According to HSE06@PBE, CuPt-ordered In₂PAs (+2% (0001) biaxial strain) (remark: doubtful: the gap is so narrow that the bands may be crossed or inverted) has a computed electronic band gap of 0.02 eV.